An O atom (bonded to 3 In; 3.49 Å from the defect) at an O vacancy holding two H (charge 0; as two H on metals; the missing O was bonded to 2 In and 1 Ga; nearest metals Ga at 1.8 Å, In at 2.3 Å, In at 2.4 Å, Ga at 3.2 Å and Ga at 3.4 Å) in a-InGaZnO$_4$ at a low density of 5.24 g/cm³ was studied in r²SCAN (remark: such values missed their lab check; a learned potential made the glass), where its electric quadrupole coupling constant C_Q of the O-17 nucleus equals 5.70 MHz and its quadrupolar asymmetry equals 0.41.

An O atom (bonded to 1 Ga and 3 Zn at 1.87 to 2.43 Å) in amorphous In-Ga-Zn oxide (In:Ga:Zn = 1:3:2) (defect-free, quenched sample 7) was studied in r²SCAN (remark: such values missed their lab check; a learned potential made the glass), where its electric quadrupole coupling constant C_Q of the O-17 nucleus equals 2.93 MHz and its quadrupolar asymmetry equals 0.12.

Within r²SCAN, an O atom (bonded to 3 Ga; 2.64 Å from the defect) at an O vacancy (charge 0; the missing O was bonded to 3 Ga; nearest metals Ga at 1.4 Å, Ga at 1.6 Å, Ga at 2.3 Å, Ga at 3.4 Å and Zn at 3.4 Å) in Ga-Zn-O in the amorphous phase (Ga:Zn at. ratio 2:1) (remark: such values missed their lab check; a learned potential made the glass) is found to have an electric quadrupole coupling constant C_Q of the O-17 nucleus of 5.06 MHz and a quadrupolar asymmetry of 0.42.

An O atom (bonded to 2 In and 2 Zn at 1.94 to 2.40 Å) in In-Zn-O in the amorphous phase (In:Zn at. ratio 1:3) (undefected host, quenched structure no. 2) was studied in r²SCAN (remark: such values missed their lab check; a learned potential made the glass; the sign means little, as η is near 1), where its electric quadrupole coupling constant C_Q of the O-17 nucleus equals -1.41 MHz and its quadrupolar asymmetry equals 0.94.

Within LAK on r2SCAN geometries, an O atom (bonded to 2 Ga and 1 Zn; 3.95 Å from the defect) at an O vacancy (charge +2; the missing O was bonded to 1 In and 2 Ga; nearest metals In at 1.8 Å, Ga at 1.9 Å, Ga at 2.2 Å, Ga at 3.5 Å and Zn at 3.7 Å) in amorphous oxide with a metal composition of In:Ga:Zn = 1:2:1 (remark: such values missed their lab check; a learned potential made the glass; includes a lasting rearrangement of the glass) is found to have an electric quadrupole coupling constant C_Q of the O-17 nucleus of 3.03 MHz.

An O atom (bonded to 1 In, 1 Ga and 1 Zn; 3.89 Å from the defect) at an O vacancy (charge 0; the missing O was bonded to 3 In and 1 Zn; nearest metals In at 1.8 Å, In at 2.0 Å, Zn at 2.1 Å, In at 2.6 Å and Ga at 3.3 Å) in amorphous oxide with a metal composition of In:Ga:Zn = 2:1:1 was studied in r²SCAN (remark: such values missed their lab check; a learned potential made the glass), where its electric quadrupole coupling constant C_Q of the O-17 nucleus equals 4.07 MHz and its quadrupolar asymmetry equals 0.62.

An O atom (bonded to 3 In and 1 Zn; 3.19 Å from the defect) at an O vacancy (charge +2; the missing O was bonded to 3 In and 1 Zn; nearest metals Zn at 2.1 Å, In at 2.4 Å, In at 2.6 Å, In at 2.7 Å and Zn at 2.8 Å) in amorphous In-Zn oxide (In:Zn = 1:1) was studied in HSE06 on r2SCAN geometries (remark: such values missed their lab check; a learned potential made the glass), where its electric quadrupole coupling constant C_Q of the O-17 nucleus equals -2.79 MHz.

An O atom (bonded to 2 In and 1 Ga; 3.64 Å from the defect) at interstitial H (charge -1; as a hydroxyl; nearest metals Zn at 2.5 Å, In at 2.6 Å, In at 2.6 Å, Ga at 2.7 Å and Zn at 2.9 Å) in amorphous oxide with a metal composition of In:Ga:Zn = 5:1:6 was studied in HSE06 on r2SCAN geometries (remark: such values missed their lab check; a learned potential made the glass; it may ionize in a larger cell; metals trap two of the electrons, and in HSE06 such forms are almost never as stable as charge +1), where its electric quadrupole coupling constant C_Q of the O-17 nucleus equals 4.95 MHz.